DFT results

Task: estimate the rev-vdW-DF2//r2SCAN+rVV10 result for the reaction Mo(NtBu)2(NMe2)2 → C12H29MoN4* + H* (by C-H scission; Mo(NtBu)2(NMe2)2 = bis(tert-butylimido)bis(dimethylamido)molybdenum) on bare Co(0001) slab (supercell area of 1.47 nm²) (remark: not checked against measurements).
Answer: final-state energy with products adsorbed, relative to reactants at infinite separation -2.27 eV

Task: estimate the optB88-vdW//r2SCAN+rVV10 result for the reaction Hf(NMe2)4 → HfC8H24N4(H)* (in which the surface's O-H bond parts, with what it took from the surface in brackets; Hf(NMe2)4 = tetrakis(dimethylamido)hafnium) at a full inhibitor layer of butyl(dimethylamino)dimethylsilane (bound by SiMe2(nBu)(NMe2) + H* → SiC6H15* + C2H7N; 2.5 per nm²) on amorphous HfO2 with 6.7 OH per nm² (1.19 nm² cell) (remark: not checked against measurements; a product has no bond to the surface, and might desorb; one patch of a glass that a learned potential made).
Answer: final-state energy with products adsorbed, relative to reactants at infinite separation -0.44 eV

Task: estimate the optB88-vdW//r2SCAN+rVV10 result for the reaction Hf(NMe2)4 → C8H23HfN4* + H* (by C-H scission; Hf(NMe2)4 = tetrakis(dimethylamido)hafnium) on bare Ru(10-10) slab (supercell area of 0.92 nm²) (remark: not checked against measurements; its electronic state is in doubt; r2SCAN+rVV10's magnetism here may be an artefact).
Answer: final-state energy with products adsorbed, relative to reactants at infinite separation -4.52 eV

Task: estimate the rev-vdW-DF2//r2SCAN+rVV10 result for the reaction Ru(acac)2(CO)2 → Ru(acac)2(CO)* + CO (Ru(acac)2(CO)2 = bis(acetylacetonato)dicarbonylruthenium) on TiN(111) with a full monolayer of O at the next-layer N lattice sites and 1/3 ML H bonded to O (supercell area of 1.62 nm²) (remark: not checked against measurements).
Answer: final-state energy with products adsorbed, relative to reactants at infinite separation -0.29 eV, reaction energy to the fully separated products, referenced to the separated reactants -0.04 eV and E_des of the gaseous product 0.25 eV

Q: What does r2SCAN+rVV10 give for the reaction [C6H6N]* + Si2Cl6 → Cl* + [C6H6N]Si(SiCl3)Cl2 at a full inhibitor layer of aniline (bound by aniline → C6H6N* + ½ H2; 5.4 per nm²), less one molecule per cell, on bare Cu(111) slab (supercell area of 1.48 nm²) (remark: not checked against measurements)?
A: The final-state energy with products adsorbed, relative to reactants at infinite separation is -1.43 eV.

Q: What does r2SCAN+rVV10 give for the reaction Zr(NMe2)4 → Zr(NMe2)3* + NMe2* (Zr(NMe2)4 = tetrakis(dimethylamido)zirconium) at a full inhibitor layer of aniline (bound by aniline → C6H6N* + ½ H2; 2.7 per nm²) on bare W(110) slab (supercell area of 1.48 nm²) (remark: not checked against measurements)?
A: The final-state energy with products adsorbed, relative to reactants at infinite separation is -0.49 eV.

Q: What does r2SCAN+rVV10 give for the reaction Co(CO)2* + H2 → CoH(CO)2* + H* (with that H on an atom that held the fragment) on amorphous SiO2 with 4.1 OH per nm² after the reaction O-H* + CoCp(CO)2 → O-Co(CO)2* + CpH (supercell area of 1.45 nm²) (remark: not checked against measurements; one patch of a glass that a learned potential made; other bonds change too; the precursor's own reaction is doubtful; the slab has a lower form)?
A: The final-state energy with products adsorbed, relative to reactants at infinite separation is 0.19 eV.

Q: What does optB88-vdW//r2SCAN+rVV10 give for the reaction Ru(acac)2* + H2 → RuH(acac)* + Hacac on AlN(0001), with NH2 on three in four of the top Al atoms and NH3 on the rest, carrying the product of N-H* + Ru(acac)3 → N-Ru(acac)2* + Hacac (supercell area of 1.00 nm²) (remark: not checked against measurements; the polar slab has an unscreened field; the precursor's own reaction is doubtful)?
A: The reaction energy to the fully separated products, referenced to the separated reactants is 0.73 eV.

Q: What does HSE06-D3(BJ)//r2SCAN+rVV10 give for the reaction [C4H12NSi]* + Ru(tmm)(CO)3 → [C4H12NSi]Ru(tmm)(CO)2* + CO (Ru(tmm)(CO)3 = tricarbonyl(trimethylenemethane)ruthenium) at a full inhibitor layer of bis(dimethylamino)dimethylsilane (bound by SiMe2(NMe2)2 + H* → SiC4H12N* + C2H7N; 2.0 per nm²) on amorphous MoO3 with 4.1 OH/nm² (model of the native oxide on Mo) (supercell area of 1.46 nm²) (remark: not checked against measurements; one patch of a glass that a learned potential made)?
A: The final-state energy with products adsorbed, relative to reactants at infinite separation is 0.43 eV and the reaction energy to the fully separated products, referenced to the separated reactants is 0.62 eV.

Task: estimate the optB88-vdW//r2SCAN+rVV10 result for the reaction [C6H6N]* + Ru(tmm)(CO)3 → [C6H6N]Ru(tmm)(CO)2* + CO (Ru(tmm)(CO)3 = tricarbonyl(trimethylenemethane)ruthenium) at a full inhibitor layer of aniline (bound by aniline → C6H6N* + H*; 2.7 per nm²) on bare a-Al2O3 (supercell area of 1.11 nm²) (remark: not checked against measurements; one patch of a glass that a learned potential made).
Answer: final-state energy with products adsorbed, relative to reactants at infinite separation 0.35 eV and reaction energy to the fully separated products, referenced to the separated reactants 0.54 eV

Q: What does optB88-vdW//r2SCAN+rVV10 give for the reaction O-H* + Ti(NMe2)4 → O-Ti(NMe2)3* + HNMe2 (Ti(NMe2)4 = tetrakis(dimethylamido)titanium) on amorphous RuO2 film on Ru(0001) bearing 3.8 OH/nm² (model of the native oxide on Ru) (supercell area of 1.57 nm²) (remark: not checked against measurements; its electronic state is in doubt; one patch of a glass that a learned potential made)?
A: The final-state energy with products adsorbed, relative to reactants at infinite separation is -3.39 eV, the reaction energy to the fully separated products, referenced to the separated reactants is -2.37 eV and the E_des of the gaseous product is 1.02 eV.

Task: estimate the HSE06-D3(BJ)//r2SCAN+rVV10 result for the reaction [C4H9S]* + MoO2Cl2 → Cl* + [C4H9S]MoO2Cl at a full inhibitor layer of butanethiol (bound by BuSH + OH* → C4H9S* + H2O; 5.5 per nm²), less one molecule per cell, on OH-terminated wurtzite ZnO(0001) with a bridging hydroxyl density of 5.6 nm⁻² (supercell area of 1.44 nm²) (remark: not checked against measurements; in the adsorbed product the ligand only bridges to the surface; other bonds change too; the polar slab has an unscreened field).
Answer: final-state energy with products adsorbed, relative to reactants at infinite separation -0.80 eV

Task: estimate the rev-vdW-DF2//r2SCAN+rVV10 result for the reaction MoO2Br2 → MoO2Br* + Br* (with one of the surface's O pulled off it and onto the Mo in the product's settled form) on (0001) surface of wurtzite CoO bearing 5.7 bridging OH groups per square nanometre, representing cobalt native oxide (supercell area of 1.40 nm²) (remark: not checked against measurements; other bonds change too; this method nearly closes the oxide's gap).
Answer: reaction energy to the adsorbed products relative to the separated reactants (annealed surface) -2.91 eV

Task: estimate the r2SCAN+rVV10 result for the reaction MoCl5 → MoCl4* + Cl* at a full inhibitor layer of phenylphosphonic acid (bound by PhPO3H2 → PC6H6O3* + ½ H2; 2.0 per nm²) on bare Mo(110) slab (supercell area of 1.54 nm²) (remark: not checked against measurements; other bonds change too; the inhibitors move aside, over an unknown barrier).
Answer: final-state energy with products adsorbed, relative to reactants at infinite separation -3.61 eV